First-principles data

A Ti atom (bonded to 5 N at 1.94 to 2.14 Å and 1 O at 2.17 Å; bonded to the added O; 2.2 Å into the electrode from the electrode's other outer plane) at O on N's site (4.3 Å into the electrode from the electrode's outer plane) in a stack of a-Al2O3 between two TiN(001) contacts (5.2 extra O/nm²) was studied in LAK ΔSCF on r²SCAN geometries (remark: atoms' shifts narrowly missed their lab check; one small model of the interface; the stack has a lower, rebuilt form), where its Fermi-level-referenced Ti 2p3/2 binding energy (calibrated with one measured line) equals 455.22 eV and its Ti 2p XPS chemical shift from the mean line of the electrode interior in the defect-free stack equals 0.30 eV.
A Ti atom (bonded to 3 N at 2.01 to 2.09 Å, 2 O at 2.11 to 2.36 Å and 1 F at 2.56 Å; bonded to the added F; in the electrode's outer plane that the polarization points towards) at interstitial F (2.4 Å into the orthorhombic Hf0.5Zr0.5O2 from the electrode's outer plane that the polarization points towards) in a stack of orthorhombic-phase Hf0.5Zr0.5O2 with TiN(111) top and bottom electrodes and 5.6 O atoms added per nm² was studied in r²SCAN ΔSCF (remark: atoms' shifts narrowly missed their lab check; one small model of the interface; the oxide has a head-to-head domain wall), where its Fermi-level-referenced Ti 2p3/2 binding energy (calibrated with one measured line) equals 454.87 eV and its Ti 2p XPS chemical shift from the mean line of the electrode interior in the defect-free stack equals -0.28 eV.
A surface Ti atom (bonded to H and 9 Ti; level with the adsorbate-free surface's top heavy atom; one of 4 alike) beside the adsorbed product of the step H2 → H* + H* (H2 dissociates at a bond to H) on clean Ti(0001) (adsorption density 0.84 nm⁻²) was studied in r²SCAN ΔSCF on r²SCAN+rVV10 geometries (remark: its lab check passed, but had no case like this; the product may have lower forms), where its Ti 2p3/2 BE (vs. EF, one-point calibration to experiment) equals 453.74 eV, its Ti 2p3/2 binding energy shift relative to the substrate peak equals 0.01 eV, its initial-state contribution to the Ti 2p3/2 core-level shift relative to the substrate peak equals 0.17 eV and its Ti 2p3/2 core-level shift from the substrate line (final-state part only) equals -0.16 eV.
A Ti atom (in F3Ti; bonded to 3 F, and to 2 O of the surface) of the adsorbed product of the step O-H* + TiF4 → O-TiF3* + HF on anatase TiO2(001) hydroxylated to 4.7 terminal OH groups/nm² (adsorption density 0.78 nm⁻²) was studied in r²SCAN ΔSCF on r²SCAN+rVV10 geometries (remark: its lab check passed, but had no case like this; the real surface's full reconstruction is left out; its calibration, in a metal, may not carry over; the product may have lower forms; less sure, as electrons probably drifted into a level that the hole pulls down; less sure for a transition metal in a compound), where its Ti 2p3/2 binding energy (referenced to the vacuum level of the adsorbate-free surface, calibrated to one measured line) equals 464.12 eV.
A surface Ti atom (bonded to 5 N, and to Cl of the adsorbate; 0.1 Å above the adsorbate-free surface's top heavy atom; one of 2 alike) beside reacted SOCl2 (split into OS (on Ti) and 2 × Cl (on Ti)) on bare TiN(100) surface (adsorption density 0.86 nm⁻²) was studied in r²SCAN ΔSCF on r²SCAN+rVV10 geometries (remark: its lab check passed, but had no case like this; its calibration, in a metal, may not carry over; other products may be lower), where its Ti 2p3/2 BE (vs. EF, one-point calibration to experiment) equals 455.33 eV.
A Ti atom (bonded to 4 Cl, and to 2 N of the surface) of intact adsorbed TiCl4 on bare GaN(10-10) (coverage 1.01 per nm²) was studied in HSE06 ΔSCF on r²SCAN+rVV10 geometries (remark: its lab check passed, but had no case like this; partly dissociated, with a bond stretched by over 18%; its calibration, in a metal, may not carry over; less sure, as electrons probably drifted into a level that the hole pulls down; less sure for a transition metal in a compound), where its Ti 2p3/2 binding energy (referenced to the vacuum level of the adsorbate-free surface, calibrated to one measured line) equals 462.21 eV.
Within r²SCAN ΔSCF on r²SCAN+rVV10 geometries, a Ti atom (bonded to 4 Cl, and to 4 W of the surface) of intact adsorbed TiCl4 on bare W(110) (coverage 0.88 per nm²) (remark: its lab check passed, but had no case like this; its calibration, in a metal, may not carry over; at best metastable, as a reacted form is lower; less sure for a transition metal in a compound) is found to have a Ti 2p3/2 BE (vs. EF, one-point calibration to experiment) of 454.43 eV.
Within PBEsol ΔSCF on r²SCAN geometries, a Ti atom (bonded to 5 N at 2.06 to 2.15 Å and 1 O at 2.15 Å; bonded to the added O; 2.2 Å into the electrode from the electrode's outer plane) at interstitial O (2.3 Å into the electrode from the electrode's outer plane) in a stack of a-ZrO2 between two TiN(001) contacts (5.2 extra O/nm²) (remark: atoms' shifts narrowly missed their lab check; one small model of the interface; includes a wider rearrangement of the stack; atoms move off their sites) is found to have a Fermi-level-referenced Ti 2p3/2 binding energy (calibrated with one measured line) of 455.75 eV, a Ti 2p XPS chemical shift from the mean line of the electrode interior in the defect-free stack of 0.22 eV, a Ti 2p initial-state shift with respect to the average binding energy in the electrode interior of the defect-free stack of 0.32 eV and a ΔEB(Ti 2p), final-state component, with zero at the mean line inside the electrode of the defect-free stack of -0.10 eV.